Calculated properties

MgP6N12H4 [Cmce]; DFT-r2SCAN; average Bader volume per Mg atom: 5.3 Å³; average Bader volume per P atom: 3.3 Å³; average Bader volume per N atom: 15.2 Å³; average Bader volume per H atom: 2.8 Å³
FrLi2As [Pmmn, No. 59]; r2SCAN+rVV10; average Bader volume per Fr atom: 46.1 Å³; average Bader volume per Li atom: 4.1 Å³; average Bader volume per As atom: 54.3 Å³
La2Pd4Ga3Sn [P-4m2]; DFT-r2SCAN; average Bader volume per La atom: 22.4 Å³; average Bader volume per Pd atom: 22.1 Å³; average Bader volume per Ga atom: 16.4 Å³; average Bader volume per Sn atom: 21.5 Å³
BaSr2Y2Cu2PtO10 [Cm, No. 8]; r2SCAN+U; average Bader volume per Ba atom: 22.6 Å³; average Bader volume per Sr atom: 16.8 Å³; average Bader volume per Y atom: 12.2 Å³; average Bader volume per Cu atom: 10.3 Å³; average Bader volume per Pt atom: 11.8 Å³; average Bader volume per O atom: 13.5 Å³
CuMnVO4 [Cmcm, No. 63]; r2SCAN+U; average Bader volume per Cu atom: 12.1 Å³; average Bader volume per Mn atom: 9.6 Å³; average Bader volume per V atom: 7.5 Å³; average Bader volume per O atom: 12.9 Å³
MoIr5 [P-62m, No. 189]; DFT-r2SCAN; average Bader volume per Mo atom: 11.6 Å³; average Bader volume per Ir atom: 14.9 Å³
Ti2Mo3Si4 [P21/c, No. 14]; DFT-r2SCAN; average Bader volume per Ti atom: 10.7 Å³; average Bader volume per Mo atom: 15.5 Å³; average Bader volume per Si atom: 16.0 Å³
MnSc6O12 [R-3]; r2SCAN+U; average Bader volume per Mn atom: 6.8 Å³; average Bader volume per Sc atom: 8.3 Å³; average Bader volume per O atom: 12.6 Å³
KWO2F3 [Imma]; DFT-r2SCAN; average Bader volume per K atom: 22.2 Å³; average Bader volume per W atom: 9.2 Å³; average Bader volume per O atom: 18.2 Å³; average Bader volume per F atom: 15.2 Å³
Sc5Ir4In [P4/mmm, No. 123]; DFT-r2SCAN; average Bader volume per Sc atom: 10.2 Å³; average Bader volume per Ir atom: 24.4 Å³; average Bader volume per In atom: 30.4 Å³
TaWIr2 [Pmma, No. 51]; DFT-r2SCAN; average Bader volume per Ta atom: 12.4 Å³; average Bader volume per W atom: 13.5 Å³; average Bader volume per Ir atom: 17.8 Å³
C14H12ClNO2 [P-1]; r2SCAN+rVV10; average Bader volume per C atom: 9.8 Å³; average Bader volume per H atom: 5.8 Å³; average Bader volume per O atom: 16.0 Å³; average Bader volume per N atom: 13.6 Å³; average Bader volume per Cl atom: 29.2 Å³
Tl2Cd3Br8 [C2/m, No. 12]; r2SCAN+rVV10; average Bader volume per Tl atom: 33.3 Å³; average Bader volume per Cd atom: 17.1 Å³; average Bader volume per Br atom: 36.9 Å³
AgC6F5 [Cmcm, No. 63]; r2SCAN+rVV10; average Bader volume per Ag atom: 22.7 Å³; average Bader volume per C atom: 8.4 Å³; average Bader volume per F atom: 14.5 Å³
LaCdTl [P63/mmc, No. 194]; DFT-r2SCAN; average Bader volume per La atom: 25.5 Å³; average Bader volume per Cd atom: 26.2 Å³; average Bader volume per Tl atom: 33.2 Å³
Y5CuGa4 [P4/mmm, No. 123]; DFT-r2SCAN; average Bader volume per Y atom: 17.1 Å³; average Bader volume per Cu atom: 25.3 Å³; average Bader volume per Ga atom: 28.2 Å³
Tl2PaI4Br2 [C2/m, No. 12]; r2SCAN+rVV10; average Bader volume per Tl atom: 35.3 Å³; average Bader volume per Pa atom: 21.5 Å³; average Bader volume per I atom: 47.0 Å³; average Bader volume per Br atom: 39.1 Å³
ZrCuZn2 [F-43m, No. 216]; DFT-r2SCAN; average Bader volume per Zr atom: 14.3 Å³; average Bader volume per Cu atom: 15.8 Å³; average Bader volume per Zn atom: 15.3 Å³
Nb6FePt [Pm-3]; DFT-r2SCAN; average Bader volume per Nb atom: 16.0 Å³; average Bader volume per Fe atom: 16.6 Å³; average Bader volume per Pt atom: 23.2 Å³
UIBr6 [C2/m, No. 12]; r2SCAN+rVV10; average Bader volume per U atom: 18.8 Å³; average Bader volume per I atom: 46.5 Å³; average Bader volume per Br atom: 37.7 Å³
TiV5Ru6 [Immm, No. 71]; DFT-r2SCAN; average Bader volume per Ti atom: 8.6 Å³; average Bader volume per V atom: 9.4 Å³; average Bader volume per Ru atom: 17.9 Å³
Li2Ti6O13 [C2/m, No. 12]; DFT-r2SCAN; average Bader volume per Li atom: 3.7 Å³; average Bader volume per Ti atom: 7.1 Å³; average Bader volume per O atom: 15.3 Å³
Si(PO4)(OH) [C2/c, No. 15]; DFT-r2SCAN; average Bader volume per H atom: 1.6 Å³; average Bader volume per Si atom: 2.5 Å³; average Bader volume per P atom: 2.6 Å³; average Bader volume per O atom: 12.8 Å³
MoRu5 [Cm, No. 8]; DFT-r2SCAN; average Bader volume per Mo atom: 12.7 Å³; average Bader volume per Ru atom: 14.0 Å³